DFT results

Compound	Space group	System	Method	Remark	Result
HfZrSe2Te2	P-3m1, no. 164	-	HSE06+D3(BJ)	-	elastic constant C33 66.01 GPa; elastic constant C44 23.11 GPa; isotropic Poisson ratio (VRH) 0.187
Cd2Pb2AsP2Sb	C2, no. 5	-	DFT-r2SCAN	-	lattice constant a 13.91 Å; b lattice parameter 6.153 Å; cell length c 6.253 Å; ρ_calc 6.222 g/cm³; mean nearest-neighbor separation 2.641 Å; conventional unit cell angle β 116.5 °
RuRhGa2	P4/mmm, no. 123	-	HSE12s	-	theoretical band gap E_g 0.00 eV
LaRh2Cu4	I4/mmm, no. 139	-	DFT-PBEsol	-	near-Fermi-level density of states (DOS, window half-width ≈ 0.2 eV) 0.894 states/eV per atom; arithmetic mean of the Voigt and Reuss shear moduli 49.89 GPa; E_Hill 135.0 GPa; elastic constant C11 202.2 GPa; elastic constant C12 139.4 GPa; elastic constant C13 111.9 GPa
Pb3GeO4	I4mm, no. 107	-	DFT-PBEsol	doubtful: it relaxed to a cell whose proportions differ from the given one's by over 8%; without LO-TO splitting	highest optical phonon frequency at Γ 495 1/cm
InGa6P7	R3m, no. 160	-	DFT-PBEsol	doubtful	m_e* 0.19 m₀
Rb2MgThSe4	P2/m, no. 10	-	TASK	-	m_e* 1.21 m₀
RbCuSe	P63/mmc	-	PET-OMat-S (machine-learned potential)	-	elastic constant C44 13.38 GPa; isotropic Poisson ratio (VRH) 0.256; polycrystalline longitudinal elastic wave velocity v_l 3.547 km s⁻¹; polycrystalline transverse sound velocity 2.032 km s⁻¹; Debye temperature from elastic wave velocities 225.0 K
HgSe	P3221	-	DFT (LDA)	-	wavenumber of the lowest-lying optical phonon at the Brillouin zone centre (negative if imaginary) 28.65 1/cm
Ti2IrN	R-3m	-	DFT-r2SCAN	-	ρλ along the c-axis 19.77 10⁻¹⁶ Ω m²
CsRbLi2Hg2S4	Cmm2, no. 35	-	r²SCAN+D3(BJ)-ATM	doubtful: it includes the strain energy of another functional's geometry	E_form -1.10 eV per atom
Rb2TeBr4	I4/mmm	-	optB88-vdW	-	wavenumber of the lowest-lying optical phonon at the Brillouin zone centre (negative if imaginary) 25.37 1/cm
La2MgZnN	P4/mmm, no. 123	-	DFT (LDA)	-	near-Fermi-level density of states (DOS, window half-width ≈ 0.2 eV) 0.705 states/eV per atom
Ba2HfZrO6	P4/mmm, no. 123	(001) biaxial strain, ε = -2.4%	DFT-r2SCAN	-	lattice constant a 5.776 Å; cell length c 4.241 Å; ρ_calc 7.514 g/cm³; mean nearest-neighbor separation 2.222 Å; minimum first-shell distance around Zr 2.054 Å; distance from Zr to its farthest first-shell neighbor 2.120 Å
ZrIr2Ga	P4/mmm	-	DFT-PBEsol	-	V/N 15.6 Å^3/atom
ordered Sc0.5In0.5N	I41/amd, no. 141	at 10 GPa	DFT-PBEsol	-	wavenumber of the lowest-lying optical phonon at the Brillouin zone centre (negative if imaginary) 146.8 1/cm; average lattice thermal conductivity at room temperature 18.31 W/mK; phonon thermal conductivity κ_ph in the plane normal to c at room temperature 19.01 W/mK; c-axis lattice thermal conductivity at room temperature 16.89 W/mK; average lattice thermal conductivity of the isotopically pure crystal at room temperature 18.32 W/mK